First-principles data

When a single Mn adatom on bare CoSi2(111), ending in a Si-Co-Si trilayer is calculated with r²SCAN+rVV10, the closest Si separation at the energetically most favourable adsorption site is 2.44 angstrom, the height h at the preferred adsorption site, above the top atom of the clean surface is 0.90 angstrom, the atoms-in-molecules (AIM) charge at the lowest-energy site is 0.69 e and the abs(ms) of the adatom from Hirshfeld partitioning, lowest-energy adsorption site is 3.88 μB.